Computed values

TASK predicts that V_Si near the interface of Si₀.₅Ge₀.₅ grown pseudomorphically on Si(001) (7.5 Å from interface 1 into the Si, bonded to 4 Si atoms) (remark: one site in one model; the same calculation in HSE06 missed its lab check) has an energy of the 0/-1 transition level relative to the valence-band edge of Si₀.₅Ge₀.₅ of 0.13 eV and an energy of the -1/-2 transition level relative to the valence-band edge of Si₀.₅Ge₀.₅ of 0.18 eV.